CsKMg2Sb2 (P4mm) by DD-r2SCANH => computed maximum bandgap in the neighbourhood of the Fermi energy 1.974 eV, computed gap between the highest occupied and lowest unoccupied levels 1.974 eV
trigonal BiFr₂F₆ (101̄0) surface (P3̄m1, #164), 11.4 Å thick by r2SCAN-L (remark: doubtful: the average over energy may be far from the value at the Fermi level itself, and can even change the other way) => density of states N(E) averaged over approximately E_F ± 0.2 eV 0.576 states/eV per atom
orthorhombic SnGe₃Si₆ (Imm2, #44), neutral vacancy on the Ge sublattice (VGe) (site 3 of 3), 30 atoms per supercell by HSE06 hybrid DFT (remark: doubtful: a label or description may not fit the structure that was computed) => computed gap between the highest occupied and lowest unoccupied levels 0.000 eV
HfPdCu (I4mm), (110) surface, 9.5 Å film by HISS => workfunction 4.35 eV
orthorhombic ZnMg₄Sr (Pmma, #51) by HSE06 hybrid DFT => density of states N(E) averaged over approximately E_F ± 0.4 eV 0.431 states/eV per atom
orthorhombic RhAsS (Pca2₁, #29), Ni substituting for Rh (NiRh), 1 in every 8 substituted by RS-DDH => computed maximum bandgap in the neighbourhood of the Fermi energy 0.734 eV, computed gap between the highest occupied and lowest unoccupied levels 0.000 eV; vs measured: undoped RhAsS (phase not stated): band gap 1.2 eV
tetragonal AlGaCo₂Mn₂Ti₂ (P4̄m2, #115), neutral Co antisite on the Ti site (CoTi) (site 2 of 2), 32 atoms per supercell by r2SCAN+rVV10 (remark: doubtful) => density of states N(E) averaged over approximately E_F ± 0.4 eV 0.699 states/eV per atom, near-E_F spin polarization -28.41 %, net spin magnetization integrated over the cell 36.59 μ_B, maximum local spin moment 3.607 μ_B
trigonal Zn₇HgS₄Te₄ (P3m1, #156), neutral vacancy on the Zn sublattice (VZn) (site 4 of 7), 48 atoms per supercell by HSE06 hybrid DFT (remark: doubtful: the run may have ended in a false, metastable or unconverged electronic or spin state) => net spin magnetization integrated over the cell 0.000 μ_B, maximum local spin moment 0.000 μ_B
monoclinic Al₅Ag₃ (010) surface (Cm, #8), 7.3 Å thick by r2SCAN+SOC => density of states N(E) averaged over approximately E_F ± 0.2 eV 0.375 states/eV per atom
tetragonal Nb₂PbBaO₆ (P4/mmm, #123) by DFT (PBEsol) => cell volume per atom 13.3 Å³ per atom
orthorhombic Ti₃GeN (Cmcm, #63), neutral Ge antisite on the Ti site (GeTi) (15-fold site), 30 atoms per supercell by HSE06 hybrid DFT => density of states N(E) averaged over approximately E_F ± 0.4 eV 0.413 states/eV per atom
Ag5Te2Se (C2/c), (010) surface, 13.4 Å film by HSE03 => density of states N(E) averaged over approximately E_F ± 0.2 eV 0.392 states/eV per atom
tetragonal TlCs₄Cl₅ (I4, #79) by r2SCAN+SOC (remark: doubtful) => CBM effective mass 1.51 mₑ
monoclinic Al₂InC (C2/m, #12) by DFT (PBEsol) => density of states N(E) averaged over approximately E_F ± 0.4 eV 0.146 states/eV per atom, Hill shear modulus 48.87 GPa, polycrystalline Young's modulus (Hill) 126.5 GPa, ν_VRH 0.295, v_L (polycrystal) 5.950 km/s, transverse elastic wave velocity in the polycrystal 3.210 km/s
GaRhLa, (101̄0)-oriented film, roughly 12 angstroms thick, using the ordered phase's crystallographic axes, outermost lanthanum atoms replaced by yttrium by HSE12s => workfunction 3.02 eV
orthorhombic PtCaH₄ (001) surface (Immm, #71), 10.2 Å thick by HSE06 hybrid DFT => electron affinity (EA) 4.34 eV